Computed values

Calculations on BaTiO$_3$ (P4mm, #99) (tetragonal perovskite structure, in tension along [110], other stresses relaxed) with r²SCAN (remark: in r2SCAN the structure is unstable, or nearly so, even before it's strained) yield a bond distance r_Ba–O (bond with the largest elongation, ε$_{tensile}$ = 27.5%) of 3.581 angstrom, a bond distance r_Ba–O (bond with the largest elongation, ε$_{tensile}$ = 30%) of 3.651 angstrom, a bond distance r_Ba–O (bond with the largest elongation, ε$_{tensile}$ = 32.5%) of 3.721 angstrom, a bond distance r_Ba–O (bond with the largest elongation, ε$_{tensile}$ = 35%) of 3.791 angstrom, a bond distance r_Ba–O (bond with the largest elongation, ε$_{tensile}$ = 37.5%) of 3.861 angstrom and a bond distance r_Ba–O (bond with the largest elongation, ε$_{tensile}$ = 40%) of 3.932 angstrom.